DFT results

r2SCAN shifted to the HSE06 gap gives Ba$_{2}$BN$_{2}$F (#62) a refractive index at 589 nm (along a) of 1.97, a refractive index at 589 nm (along b) of 1.87 and a refractive index at 589 nm (along c) of 2.04.